gaseous [(MgF2)2]⁻, doublet, rearranged, anion of: magnesium difluoride dimer
functional: ωB97X-D3(BJ)
interatomic distance d(Mg-Mg): 2.537 angstrom
minimum Mg-F distance: 1.806 angstrom